{"compound": "rhombohedral Pt₅Ni₂RhRu₂", "space_group": "R3̄m", "method": "PBEsol", "volume [Å³ per atom]": 14}
{"compound": "C5Cl2BrI2N", "space_group": "P21/c", "method": "HSE06+D3(BJ)", "formation energy [eV per atom]": 0.1}
{"compound": "monoclinic HgCdZn₃SeTe₄", "space_group": "Pm", "system": "+3% uniaxial strain along [010]", "method": "OFR2", "remark": "doubtful: the gap is so narrow that the bands may be crossed or inverted", "calculated smallest direct gap [eV]": 0.126}
{"compound": "MoP2", "space_group": "Cmc21", "method": "PBEsol", "formation energy [eV per atom]": -0.6}
{"compound": "chalcopyrite copper gallium ditelluride", "system": "+0.5% uniaxial strain along [110]", "method": "LDA", "calculated band gap [eV]": 0.2, "measured": "unstrained CuGaTe2 (chalcopyrite, I-42d): band gap = 1.23 eV"}
{"compound": "monoclinic MoSeTe", "space_group": "Cm", "system": "-1% biaxial strain in the (100) plane", "method": "r2SCAN+rVV10", "volume [Å³ per atom]": 23}
{"compound": "cubic SnMg₆O₈", "space_group": "Fm3̄m", "method": "rigid-ion Morse (force field)", "shear modulus (Hill average) [GPa]": 76.97, "Young's modulus (Hill average) [GPa]": 193.5, "elastic constant C11 [GPa]": 213.1, "elastic constant C12 [GPa]": 92.70, "elastic constant C44 [GPa]": 90.74, "Poisson's ratio (Hill average)": 0.257}
{"compound": "orthorhombic CrLaC₂", "space_group": "Amm2", "system": "spins 120° spiral", "method": "AM05", "magnetic moment [μB per atom]": 0.0}